Ni2BaSi2 (Cmcm, orthorhombic)
functional: r2SCAN
field gradient Vzz (Ba): -13.7 ×10²¹ V/m²
field gradient's asymmetry (Ba): 0.86
quadrupole coupling size (Ba): 78.3 MHz
highest NQR line (Ba): 43.7 MHz
field gradient Vzz (Ni): 2.67 ×10²¹ V/m²
field gradient's asymmetry (Ni): 0.20

Rh2Sr3Sb3 (Cmcm, orthorhombic)
functional: r2SCAN+rVV10
field gradient Vzz (Rh): 4.80 ×10²¹ V/m²
field gradient's asymmetry (Rh): 0.07

TiPd8Zn2 (Immm)
functional: r2SCAN
field gradient Vzz (Ti): 0.59 ×10²¹ V/m²
field gradient's asymmetry (Ti): 0.56
quadrupole coupling size (Ti): 3.54 MHz
highest NQR line (Ti): 0.733 MHz
field gradient Vzz (Zn): 0.94 ×10²¹ V/m²
field gradient's asymmetry (Zn): 0.16

Al3RhSr2 (P63/mmc, hexagonal)
functional: r2SCAN
field gradient Vzz (Sr): 4.71 ×10²¹ V/m²
field gradient's asymmetry (Sr): 0.00
quadrupole coupling size (Sr): 34.7 MHz
highest NQR line (Sr): 5.79 MHz
field gradient Vzz (Rh): -3.36 ×10²¹ V/m²
field gradient's asymmetry (Rh): 0.00